{"formula": "Ir3Co", "sg": "Imm2", "case": "(100) surface, 5.4 Å film", "xc": "HSE", "remark": "doubtful: it includes the strain energy of another functional's geometry", "surface energy per unit area [J/m^2]": 3.13}
{"formula": "intermetallic TaIr2Cu", "sg": "#139", "case": "(100) facet, 7.9-Å-thick slab", "xc": "HSE", "remark": "doubtful: it includes the strain energy of another functional's geometry", "surface energy per unit area [J/m^2]": 3.03}
{"formula": "intermetallic Pd5Ag3", "sg": "#69", "case": "(110) facet, 11.4-Å-thick slab", "xc": "HSE", "remark": "doubtful: it includes the strain energy of another functional's geometry", "surface energy per unit area [J/m^2]": 1.08}
{"formula": "intermetallic MgPt2Ni", "sg": "#139", "case": "(100) facet, 7.8-Å-thick slab", "xc": "SevenNet-l3i5 (machine-learned potential)", "surface energy per unit area [J/m^2]": 1.68}
{"formula": "Rb2Te5 (rubidium telluride)", "sg": "#12", "case": "(001) facet, 15.3-Å-thick slab", "xc": "r2SCAN+rVV10", "surface energy per unit area [J/m^2]": 0.27}
{"formula": "CsZnBr3 (cesium zinc bromide)", "sg": "#12", "case": "(001) facet, 17.4-Å-thick slab", "xc": "GGA-PBEsol", "surface energy per unit area [J/m^2]": 0.05}
{"formula": "Ta2SnSe4 (tantalum tin selenide)", "sg": "#44", "case": "(100) facet, 5.1-Å-thick slab", "xc": "GGA-PBEsol", "surface energy per unit area [J/m^2]": 0.89}
{"formula": "Sc3CoIn2", "sg": "P4/mmm", "case": "(110) surface, 9.0 Å film", "xc": "MACE-MPA-0 (machine-learned potential)", "surface energy per unit area [J/m^2]": 1.11}
{"formula": "intermetallic WIr2Ga", "sg": "#123", "case": "(110) facet, 4.0-Å-thick slab", "xc": "r²SCAN", "surface energy per unit area [J/m^2]": 2.65}
{"formula": "intermetallic CrPd5Au6", "sg": "#71", "case": "(001) facet, 11.9-Å-thick slab", "xc": "PET-OMat-S (machine-learned potential)", "remark": "not the ground state", "surface energy per unit area [J/m^2]": 1.16}
{"formula": "rhombohedral NdOF", "sg": "R-3m", "case": "(0001) surface, 19.5 Å film", "xc": "r²SCAN", "remark": "doubtful: the run may have ended in a false, metastable or unconverged electronic or spin state", "surface energy per unit area [J/m^2]": 1.69}
{"formula": "intermetallic Ti5Nb2", "sg": "#15", "case": "(001) facet, 13.4-Å-thick slab", "xc": "r²SCAN", "surface energy per unit area [J/m^2]": 2.23}
{"formula": "ordered BaSe0.5Te0.5", "sg": "#59", "case": "(100) facet, 11.9-Å-thick slab", "xc": "BLYP", "remark": "doubtful: it includes the strain energy of another functional's geometry", "surface energy per unit area [J/m^2]": 0.47}
{"formula": "ScTiN (scandium titanium nitride)", "sg": "#62", "case": "(100) facet, 10.6-Å-thick slab", "xc": "r2SCAN+D3(BJ)", "remark": "doubtful: the cells may differ in a second way, such as a distortion that only some of them made, so their differences needn't come from the stated change", "surface energy per unit area [J/m^2]": 2.14}
{"formula": "pyrite-type lead(IV) oxide", "case": "(110) facet, 3.8-Å-thick slab", "xc": "SevenNet-0 (machine-learned potential)", "surface energy per unit area [J/m^2]": 0.54}
{"formula": "Hf6N5", "sg": "C2/m", "case": "(110) surface, 13.7 Å film", "xc": "AM05", "remark": "doubtful: it includes the strain energy of another functional's geometry", "surface energy per unit area [J/m^2]": 2.63}
{"formula": "intermetallic Ti5IrGa2", "sg": "#139", "case": "(100) facet, 4.5-Å-thick slab", "xc": "HSE", "remark": "doubtful: it includes the strain energy of another functional's geometry", "surface energy per unit area [J/m^2]": 1.82}
{"formula": "intermetallic MgYPd4Sn2", "sg": "#166", "case": "(10-10) facet, 5.3-Å-thick slab", "xc": "HSE", "remark": "doubtful: it includes the strain energy of another functional's geometry", "surface energy per unit area [J/m^2]": 1.12}
{"formula": "hafnium monosulfide (HfS)", "sg": "#109", "case": "(110) facet, 13.1-Å-thick slab", "xc": "DFT-LDA", "remark": "doubtful: it includes the strain energy of another functional's geometry", "surface energy per unit area [J/m^2]": 2.13}
{"formula": "AgP3O8", "sg": "#12", "case": "(110) facet, 12.3-Å-thick slab", "xc": "mBEEF", "remark": "doubtful: it includes the strain energy of another functional's geometry", "surface energy per unit area [J/m^2]": 1.35}
{"formula": "intermetallic ScZr2Rh4Zn", "sg": "#166", "case": "(11-20) facet, 4.5-Å-thick slab", "xc": "r²SCAN", "surface energy per unit area [J/m^2]": 1.67}
{"formula": "intermetallic Nb2Ru", "sg": "#139", "case": "(001) facet, 14.4-Å-thick slab", "xc": "optB88-vdW", "remark": "doubtful: it includes the strain energy of another functional's geometry", "surface energy per unit area [J/m^2]": 3.16}
{"formula": "intermetallic YNi2Al2", "sg": "#139", "case": "(100) facet, 8.1-Å-thick slab", "xc": "GGA-PBEsol", "surface energy per unit area [J/m^2]": 1.63}
{"formula": "Sc2InN (scandium indium nitride)", "sg": "#194", "case": "(10-10) facet, 14.0-Å-thick slab", "xc": "HSE", "remark": "doubtful: it includes the strain energy of another functional's geometry", "surface energy per unit area [J/m^2]": 1.78}
{"formula": "Hf5C4N", "sg": "Immm", "case": "(010) surface, 4.6 Å film", "xc": "HSE", "remark": "doubtful: it includes the strain energy of another functional's geometry", "surface energy per unit area [J/m^2]": 1.96}
{"formula": "PtAuAg2", "sg": "P-6m2", "case": "(11-20) surface, 8.4 Å film", "xc": "GGA-PBEsol", "surface energy per unit area [J/m^2]": 1.48}
{"formula": "GaAl2B2As5", "sg": "#160", "case": "(11-20) facet, 3.8-Å-thick slab", "xc": "PET-OMat-S+D3(BJ) (machine-learned potential)", "surface energy per unit area [J/m^2]": 0.64}
{"formula": "intermetallic CaTi2Ir2", "sg": "#139", "case": "(100) facet, 8.4-Å-thick slab", "xc": "MACE-MPA-0 (machine-learned potential)", "surface energy per unit area [J/m^2]": 1.45}
{"formula": "LuAgTe2 (lutetium silver telluride)", "sg": "#113", "case": "(100) facet, 10.3-Å-thick slab", "xc": "AM05", "remark": "doubtful: it includes the strain energy of another functional's geometry", "surface energy per unit area [J/m^2]": 0.46}
{"formula": "CoNi2Zn", "sg": "I4/mmm", "case": "(100) surface, 7.1 Å film", "xc": "MACE-MPA-0 (machine-learned potential)", "surface energy per unit area [J/m^2]": 1.94}
{"formula": "intermetallic BaCaSn", "sg": "#62", "case": "(001) facet, 4.8-Å-thick slab", "xc": "HSE", "surface energy per unit area [J/m^2]": 0.44}
{"formula": "SrAg2GaSi", "sg": "I4mm", "case": "(100) surface, 4.4 Å film", "xc": "rev-vdW-DF2", "remark": "doubtful: it includes the strain energy of another functional's geometry", "surface energy per unit area [J/m^2]": 1.01}